Simulation summary

compound & space group & case & functional & remark & defect formation energy [eV] \\
\hline
cubic ZrPtIn & F$\bar{4}$3m & neutral vacancy on the indium sublattice, 24-atom cell, from the pure elements & r2SCAN+SOC & - & 2.66 \\
Sc5PS4 & Immm & neutral Sc vacancy (site 3 of 3), 30-atom cell, from the pure elements & PET-MAD-S 1.6 (machine-learned potential) & - & 2.17 \\
tetragonal LaFeRuGe$_{2}$ & I$\bar{4}$m2 & neutral carbon at an interstitial site, 25-atom cell, from the pure elements & SOGGA & doubtful: it includes the strain energy of another functional's geometry & 1.07 \\
tetragonal CsCdCl$_{2}$Br & P4/mmm & neutral vacancy on the chlorine sublattice, 40-atom cell, from the pure elements & SevenNet-l3i5+D3(BJ) (machine-learned potential) & - & 2.04 \\
trigonal TiV$_{3}$In$_{2}$C$_{2}$ & P3m1 & neutral vacancy on the vanadium sublattice (site 1 of 3), 32-atom cell, from the pure elements & SCAN & doubtful: it includes the strain energy of another functional's geometry & 3.04 \\
K3ScV2O8 & P-3m1 & neutral O vacancy (2-fold site), 42-atom cell, from the pure elements & AM05 & doubtful: it includes the strain energy of another functional's geometry & 5.38 \\
rhombohedral Ti$_{2}$In$_{2}$N & R$\bar{3}$m & neutral indium-on-titanium antisite defect, 35-atom cell, from the pure elements & r2SCAN & - & 3.34 \\
tetragonal Mg$_{3}$Pt$_{2}$Au & P4/mmm & neutral vacancy on the platinum sublattice, 54-atom cell, from the pure elements & rMS-RPBEl & doubtful: it includes the strain energy of another functional's geometry & 1.80 \\
orthorhombic Fe$_{2}$CoNi$_{3}$ & Cmmm & neutral carbon at an interstitial site, 36-atom cell, from the pure elements & r2SCAN+rVV10 & - & 1.43 \\
monoclinic PtNb$_{2}$S$_{4}$Se$_{2}$ & C2/m & neutral vacancy on the niobium sublattice, 27-atom cell, from the pure elements & rVV10 & - & 5.84 \\
Ru3NiAl6 & Amm2 & neutral Al vacancy (site 1 of 6), 30-atom cell, from the pure elements & PBEsol & - & 3.47 \\
Ti5Mo3 & Pmm2 & neutral B interstitial, 32-atom cell, Mo-rich & PET-OMAD-S (machine-learned potential) & - & -0.05 \\